- InGaZnO4 in the amorphous phase, Zn atom (with a share of the trapped electrons; neighbours O at 1.96, 2.00 and 2.18 Å; nearest metal Zn at 2.55 Å; 4.4 Å from the defect) at an O vacancy holding one H (charge -1; as H on metal; the missing O was bonded to 1 In, 2 Ga and 1 Zn; nearest metals Ga at 1.8 Å, Ga at 2.1 Å, In at 2.3 Å, Zn at 2.4 Å and In at 3.7 Å): LAK ΔSCF on r²SCAN geometries (remark: not checked against measurements; a learned potential made the glass; metals trap two of the electrons, and in HSE06 such forms are almost never as stable as charge +1; without the cell's charged background, about 0.2 eV higher per unit of positive charge) core-level Zn 2p binding-energy shift (relative to its element's mean in the defect-free film) -0.08 eV